First-principles data

crystal; case; method; remark; Eckart tunnelling factor κ at 100 °C for the highest TS; Eckart tunnelling factor κ at 200 °C for the highest TS; Eckart tunnelling factor κ at 300 °C for the highest TS; Eckart tunnelling factor κ at 400 °C for the highest TS
gas-phase reaction SiH2Cl2 + H2O2 → SiHCl2OOH + H2; -; ωB97M-V//ωB97X-D3(BJ); -; 4.6; 2.3; 1.7; 1.5
the gas-phase abstraction WO2Cl2 + H → WO2Cl + HCl; -; ωB97M-V//ωB97X-D3(BJ); -; 1.3; 1.2; 1.1; 1.1
the gas-phase oxidative addition IrH(CO)3 + H2O → IrH2(OH)(CO)3; -; ωB97M-V//ωB97X-D3(BJ); -; 4.9; 2.4; 1.8; 1.5
gas-phase reaction HfCpCl3 + Si(NH2)4 → Hf(NH2)CpCl2 + SiCl(NH2)3; "second reactant: a molecular model of an amino group; surface modeled: silicon nitride"; ωB97M-V//ωB97X-D3(BJ); another of the model's groups binds in the highest saddle, which may lie too low; 1; 1; 1; 1